Simulation summary

## stishovite (SiO2) [P42/mnm]
PBE results
ΔE (vs. P6222 phase): 183.5 meV atom⁻¹

## CdF2 (cadmium fluoride) [P3_121]
TPSS results
remark: doubtful: it includes the strain energy of another functional's geometry
ΔE (vs. P6222 phase): 5.11 meV atom⁻¹